DFT results

Task: estimate the GGA-PBEsol result for the neutral B vacancy (V_{B}) (site 1 of 3) in LaB12Pb [#123] (relative to the pure elements, supercell of 28 atoms).
Answer: defect formation energy 3.40 eV

Q: What does GGA-PBEsol give for the (11-20) surface of Cd2ZnSeTe2 [P3m1] (4.4 Å film)?
A: The calculated smallest direct gap is 2.013 eV.

Task: estimate the GGA-PBE result for the InGaAlAs3(010) surface [#44] (6.2-Å-thick slab).
Answer: surface energy 0.60 J/m²

Task: estimate the HSE06@PBE result for the Ga2AlPAs2(11-20) surface [#156] (6.0-Å-thick slab).
Answer: ionization potential 5.68 eV

Task: estimate the r²SCAN result for a (001) slab of NiSbS (nickel antimony sulfide) [#198] (5.9-Å-thick slab) (remark: doubtful: it includes the strain energy of another functional's geometry).
Answer: surface energy 0.51 J/m²

Q: What does PBE+D3(BJ) give for ordered Sb2S1.5Se1.5 [#6]?
A: The mean electron mass is 0.42 electron masses.

Task: estimate the PBE+D3(BJ) result for a two-dimensional crystal of Hf2N2ClBr [#160] (3-layer slab).
Answer: mean distance to the nearest neighbour 2.343 Å, height between the outermost atoms 25.31 Å and mean spacing of the layers 9.465 Å

Q: What does GGA-PBEsol give for SrN2 [I4/mmm]?
A: The density of states within about 0.4 eV of the Fermi level is 0.517 states/eV per atom.

Q: What does HSE06@PBE give for the (11-20) surface of HgZn2Te3 [P3m1] (6.6 Å film)?
A: The calculated band gap is 2.12 eV.

Q: What does GGA-PBEsol give for a neutral As vacancy (site 4 of 7) in In4Ga3As7 [Cm] (42-atom cell)?
A: The mean outward shift of the defect site's first shell of neighbours is -0.297 Å and the largest shift of a host atom is 1.058 Å.

Task: estimate the r2SCAN+rVV10 result for a Si-on-In substitution (Si_{In}) in 3R-copper indium oxide (1-in-7 replacement).
Answer: calculated widest gap near the Fermi level 0.533 eV and calculated gap between filled and empty levels 0.000 eV

Task: estimate the vdW-DF2 result for a Sb-on-Pb substitution (Sb_{Pb}) in Cs2PbO3 [#36] (1-in-6 replacement).
Answer: calculated widest gap near the Fermi level 1.499 eV and calculated gap between filled and empty levels 0.000 eV

Q: What does LDA give for the Mo3Ag2(100) surface [#12] (13.6-Å-thick slab)?
A: The work function is 4.34 eV.

Task: estimate the LDA result for the ZrTi5N6(010) surface [#12] (13.7-Å-thick slab).
Answer: work function 3.58 eV

Q: What does GGA-PBE give for Zn2Mn3O8 [#186]?
A: The largest spin moment on one atom is 2.444 μB.

Q: What does r²SCAN give for a neutral Ce vacancy in CeCo2Si2 [I4/mmm] (25-atom cell)?
A: The density of states within about 0.4 eV of the Fermi level is 0.997 states/eV per atom.